Cu₂InGaSe₃S (#8) by DFT (PBEsol) → S-wave velocity of the polycrystalline material 2.222 km s⁻¹, Debye characteristic temperature from elastic data 265.3 K
ScZn₂SbSO₅ (#1) by MACE-MPA-0 (machine-learned potential) → S-wave velocity of the polycrystalline material 3.313 km s⁻¹, Debye characteristic temperature from elastic data 471.9 K
open-framework Si (Si24) (Cmcm) by DFT (r2SCAN) → S-wave velocity of the polycrystalline material 4.950 km s⁻¹, Debye characteristic temperature from elastic data 586.5 K [experiment: Si (Fd-3m): transverse speed of sound = 5.84 km/s (approximate, anisotropic), Debye temperature = 640 K]
ZrSn3O8 (Immm) by PET-OMAD-S (machine-learned potential) → S-wave velocity of the polycrystalline material 2.999 km s⁻¹, Debye characteristic temperature from elastic data 435.0 K
In₂BP₃ (#44) by DFT (PBEsol) → S-wave velocity of the polycrystalline material 3.164 km s⁻¹, Debye characteristic temperature from elastic data 387.2 K
Zn₃CdO₂Se₂ (#5) by DFT (PBEsol) → S-wave velocity of the polycrystalline material 2.097 km s⁻¹, Debye characteristic temperature from elastic data 272.0 K
niningerite (MgS) by DFT (r2SCAN) → S-wave velocity of the polycrystalline material 4.663 km s⁻¹, Debye characteristic temperature from elastic data 590.7 K
BeZn₂S₃ (#44) by DFT (LDA) → S-wave velocity of the polycrystalline material 3.422 km s⁻¹, Debye characteristic temperature from elastic data 443.1 K
Ag2HgSnS2TeSe (Cm) by MACE-MPA-0+D3(BJ) (machine-learned potential) → S-wave velocity of the polycrystalline material 1.072 km s⁻¹, Debye characteristic temperature from elastic data 120.3 K
Hg₃In₃AsP₂Se₃ (#8) by PET-OMat-S (machine-learned potential) → S-wave velocity of the polycrystalline material 1.821 km s⁻¹, Debye characteristic temperature from elastic data 197.2 K
Sn₂Ge₃Si₃ (#6) by DFT (PBEsol) → S-wave velocity of the polycrystalline material 3.044 km s⁻¹, Debye characteristic temperature from elastic data 347.0 K
Y5GaN6 (P2/m) by DFT (PBEsol) → S-wave velocity of the polycrystalline material 3.904 km s⁻¹, Debye characteristic temperature from elastic data 541.1 K